Simulation summary

| Formula | Symmetry | Case | Theory | Remark | Result |
|---|---|---|---|---|---|
| MnBiAlTe4 | - | sheet | PBE | - | maximum spin magnetic moment on a single atom 4.158 μB |
| AlTi4GeC2 | P-6m2 | - | PET-OMat-S (machine-learned potential) | - | lowest zone-center optical phonon frequency (negative if imaginary) 99.11 1/cm |
| ordered Cd0.5Zn0.5Si0.5Ge0.5O3 | R3 | - | PBE | doubtful | orientationally averaged effective hole mass (harmonic average) 2.342 m0 |
| Sr3SiS | P3m1 | at 1 GPa | PBEsol | - | relative volume variation -6.277 % |
| Al6WTi | P4/mmm | -0.8% (001) biaxial strain | PBE | - | DOS near EF (about ±0.2 eV) 0.334 states/eV per atom; ΔE vs. the undeformed cell 1.960 meV/atom; avg. in-plane stress (+ = tension) -2.537 GPa |
| Ge2Bi2Te5 | R3m | +0.75% (0001) biaxial strain | PBE0 | doubtful: the step to a band edge, which was taken from another method's bands, may not hold here | calculated E_gap 0.82 eV |
| MnTaGe4 | C2/m | - | r2SCAN | - | net magnetization 0.34 Bohr magnetons per atom |
| K2AuAs | Cmcm | +2% biaxial strain in the (001) plane | HSE06@PBE | - | calculated E_gap 1.54 eV |